Simulation summary

Q: What does r²SCAN give for Nb3W2Mo (P2/m) (uniaxial [001] strain of +2.25%, laterally clamped)?
A: The density of states within about 0.2 eV of the Fermi level is 0.662 states/eV per atom, the energy relative to the unstrained cell is 8.687 meV/atom and the uniaxial stress, positive in tension is 6.962 GPa.

Task: estimate the HSE result for RuZnGaAl (F-43m).
Answer: density of states within about 0.2 eV of the Fermi level 0.395 states/eV per atom and mean Fermi velocity 7.417 10⁵ m/s